Compound  Theory  Result
trigonal GeO2 (01-11)/CuAlTe2 (110) heterostructure, lattice match 2  r2SCAN+rVV10 with HSE06 band edges  valence band offset ΔE_v (positive if lower in CuAlTe2) -3.91 eV; conduction band offset ΔE_c (positive if lower in CuAlTe2) -0.592 eV
ZnSe (110)/ScAlO3 (100) heterostructure  r2SCAN+rVV10 with HSE06 band edges  valence band offset ΔE_v (positive if lower in ScAlO3) 2.57 eV; conduction band offset ΔE_c (positive if lower in ScAlO3) -1.63 eV